[r2SCAN+rVV10] isolated slab with 6 metal-atom layers built from bulk P21/c ZrO₂ in the (010) orientation, in-plane lattice relaxed, with areas as cut, bare (remark: not checked against measurements): specific surface energy (mean of both faces) = 1.55 J m-2, relative energy ΔE referenced to monoclinic P21/c bulk = 433.3 meV per cation, magnitude of the vacuum-level offset between the two faces = 0.00 eV